| Crystal | Space group | Case | Functional | Calculated smallest direct gap [eV] | experiment |
|---|---|---|---|---|---|
| rhombohedral BaTiO3 | - | +3% biaxial strain in the (0001) plane, other dimensions held | PBE0 | 5.284 | unstrained BaTiO3 (P4mm): smallest direct gap 3.05 eV (298 K, optical absorption) |
| HfTiO4 | R-3m | on the lattice of HfZrO4 | DFT-PBEsol | 1.652 | - |
| NaGe3P3 | Pmc2_1 | - | HSE06@PBE | 2.001 | - |
| TiHf3O8 | C2/m | - | DFT-PBE | 2.458 | - |
| Al2SeS | R3m | +2.4% biaxial strain in the (0001) plane | PBE+D3(BJ) | 1.844 | - |
| WMoTe4 | - | sheet | DFT-PBE | 1.072 | - |
| Sc3AlGaN5 | Imm2 | +2.25% biaxial strain in the (010) plane, other dimensions held | DFT-HSE06 | 2.190 | - |
| zinc blende SiGe | - | at 4 GPa | HSEsol | 2.915 | - |